Calculated properties

CoB (Pnma), (210) surface, slab: large by DFT (r2SCAN) -> E_ads of H2O (r2SCAN) -0.59 eV, E_ads of NH3 (r2SCAN) -1.13 eV, r2SCAN adsorption energy difference (H2O minus NH3) 0.55 eV
CaCu3Pt2Ru2O12(001) surface (Pmmn), slab: large by DFT (r2SCAN) -> E_ads of H2O (r2SCAN) -1.12 eV, E_ads of NH3 (r2SCAN) -1.59 eV, r2SCAN adsorption energy difference (H2O minus NH3) 0.47 eV
Ni4Ge3Si (P21/m), (012) surface by DFT (r2SCAN) -> E_ads of H2O (r2SCAN) -0.53 eV, E_ads of NH3 (r2SCAN) -1.11 eV, r2SCAN adsorption energy difference (H2O minus NH3) 0.58 eV
PbCu4Au3O12(001) surface (P2) by DFT (r2SCAN) -> E_ads of H2O (r2SCAN) -0.93 eV, E_ads of NH3 (r2SCAN) -1.21 eV, r2SCAN adsorption energy difference (H2O minus NH3) 0.27 eV
Os3Ir (P63/mmc), (0001) surface, slab: large by DFT (r2SCAN) -> E_ads of H2O (r2SCAN) -0.57 eV, E_ads of NH3 (r2SCAN) -1.18 eV, r2SCAN adsorption energy difference (H2O minus NH3) 0.62 eV
Cu6IrO8(100) surface (P-1), slab: large by DFT (r2SCAN) -> E_ads of H2O (r2SCAN) -0.92 eV, E_ads of NH3 (r2SCAN) -1.16 eV, r2SCAN adsorption energy difference (H2O minus NH3) 0.23 eV
Ti2Re2Rh2AlSi2(001) surface (I4/mmm), slab: large by DFT (r2SCAN) -> E_ads of H2O (r2SCAN) -0.79 eV
Rh5AgSn2(102) surface (I41/amd), slab: large by DFT (r2SCAN) -> E_ads of H2O (r2SCAN) -0.44 eV, E_ads of NH3 (r2SCAN) -0.97 eV, r2SCAN adsorption energy difference (H2O minus NH3) 0.52 eV